Simulation summary

Task: estimate the r²SCAN+rVV10 result for Ca2SnTe3 (P-3m1).
Answer: shear modulus 27 GPa and Young's modulus 66 GPa

Task: estimate the HSE06+D3 result for orthorhombic TlGaO2(OH)2 (Pnma, no. 62).
Answer: formation energy -1.23 eV/atom